Simulation summary

crystal & symmetry & system & method & remark & substitutional energy [eV] \\
\hline
rhombohedral ScGeSbTe4 & R3m & Hg atom occupying a Sb lattice site, 1 in 4 & RPBE & doubtful: it includes the strain energy of another functional's geometry & 0.18 \\